First-principles data

## amorphous Si2N2O surface bearing 1.7 NH2 groups, 3.4 OH groups and 3.4 NH groups per square nanometer, etch step (*O)2Si(OH)2 + H2O(g) → (*O)Si(OH)3 + *OH (H2O breaking the Si-O back bond; once the site has reacted with 1 H2O), at the Si that starts bonded to O at 1.60, O at 1.63, O at 1.63 and O at 1.63 Å, whose 1.60 Å bond breaks, 1.18 nm² cell
RPBE//r2SCAN+rVV10 results
remark: not checked against measurements; its edge-sharing tetrahedra may be unusually reactive; one patch of a glass that a learned potential made; one site of one small amorphous model; the surface is metastable, as it has a lower form
reaction energy ΔE_r (product relative to isolated reactants): -0.82 eV

## dissociation of SiH3CH3* into SiH2CH3* and H* on Si-terminated hexagonal MoSi2(10-11)
rev-vdW-DF2 results
remark: not checked against measurements
ΔE_r (each adsorbed species calculated separately): -1.01 eV

## the reaction Al(dmap)(CH3)2* → Al(CH3)2* + dmap* on Cu(111), dmap: 1-dimethylamino-2-propoxide
rev-vdW-DF2 results
remark: this method puts whole depositions too far uphill
ΔE_r (each adsorbed species calculated separately): 0.83 eV

## elementary step MoBr4* + SiCl3* → MoBr3* + SiBrCl3* on Si-terminated Mo5Si3(110)
optB88-vdW//rev-vdW-DF2 results
remark: this method puts whole depositions too far uphill
ΔE_r (each adsorbed species calculated separately): -0.37 eV

## uncovered monoclinic HfO2(-111), reaction SiCl3* → SiCl2* + Cl* (further dissociation; following Si2Cl6 → SiCl3* + SiCl3*; the grafted Si is bonded to one O of the surface; SiCl3 = trichlorosilyl), 1.31 nm² cell
rev-vdW-DF2//r2SCAN+rVV10 results
remark: not checked against measurements
reaction energy (negative = exothermic): 0.11 eV
best-site reaction energy to the product, among the sites sampled: -0.19 eV

## reaction Zr(CH3O)(MeCp)2(CH3)* + H* → Zr(CH3O)(MeCp)2* + CH4* on Si-terminated ZrSi2(021) (axes c < a < b)
optB88-vdW//rev-vdW-DF2 results
remark: this method puts whole depositions too far uphill
ΔE_r (each adsorbed species calculated separately): -0.38 eV

## amorphous Ta3N5, reaction Ta-N + NH3 → Ta-NH2 + H-N of one molecule with one Ta-N bond, at one 2.08 Å bond picked as typical, with the attacked Ta bonded to 6 N, and the leaving N to 4 Ta at angles of 99°, 103° and 110° to the bond
r2SCAN+rVV10 results
remark: this method missed its lab check on reaction energies; a learned potential made the glass; other bonds change too; the search is unsure in glasses with a metal; the molecule splits at another bond first; the attacked bond doesn't fully break; the search may have missed a lower form
reaction energy ΔE referenced to the isolated molecule and the bare glass, negative if favorable: 1.56 eV

## decomposition of chemisorbed or physisorbed CHNH2 to surface-bound CNH2 and H on Al/Ru-terminated RuAl(110)
RPBE//rev-vdW-DF2 results
remark: not checked against measurements
ΔE_r (each adsorbed species calculated separately): -0.81 eV